* CSi (P63mc, No. 186), F interstitial at the C-core 30° basal Shockley partial dislocation, 4H polytype, Burgers vector 1/3⟨1-100⟩, line along ⟨11-20⟩, glide plane (0001), core structure: glide set, with its core atoms paired along the line, one defect per 12.3 Å of line: r²SCAN distance from F to its nearest atom (in the bulk, charge -1) 1.86 Å, Löwdin charge of F (in the bulk, charge -1) -0.44 e
* GaSb (F-43m, No. 216), fluorine interstitial at the Ga-core 90-degree Shockley partial, Burgers vector 1/6⟨112⟩, line along ⟨110⟩, glide plane (111), core structure: glide set, with the double-period reconstruction, one defect per 17.3 Å of line: r²SCAN distance from F to its nearest atom (at the core, charge 0) 1.91 Å, Löwdin charge of F (at the core, charge 0) -0.46 e, distance of its best site from the core's centre (charge 0) 1.8 Å, excess Voronoi volume of its best site in the clean core (charge 0) -1.3 %
* AsGa (F-43m, No. 216), fluorine interstitial at the As-core Lomer edge dislocation, Burgers vector 1/2⟨110⟩, line along ⟨110⟩, glide plane (001), core structure: 5/7 ring, one defect per 16.0 Å of line: r²SCAN (remark: the crystal between the cell's cores is strongly sheared) distance from F to its nearest atom (at the core, charge -1) 1.90 Å, Löwdin charge of F (at the core, charge -1) -0.51 e, distance of its best site from the core's centre (charge -1) 1.6 Å, excess Voronoi volume of its best site in the clean core (charge -1) 12.9 %